First-principles data

Formula, Space group, Case, Theory, Remark, Result
ordered NiGe0.5Si0.5(100) surface, "Pmn2_1, #31", film 6.8 angstroms in thickness, GGA-PBEsol, -, average DOS within approximately ±0.2 eV of the Fermi level 0.453 states/eV per atom
YRh2Si2(100) surface, "I4/mmm, #139", film 4.0 angstroms in thickness, GGA-PBEsol, -, surface energy γ 2.1 J m⁻²
Hf2TiC3, "P-3m1, #164", "neutral Ti-site vacancy (V(Ti)), supercell of 24 atoms", r²SCAN, -, average DOS within approximately ±0.4 eV of the Fermi level 0.266 states/eV per atom
ordered Ta0.5Nb0.5As0.5P0.5, "Imm2, #44", -, MACE-MPA-0 (machine-learned potential), without LO-TO splitting, ω_max(Γ) 320 cm^-1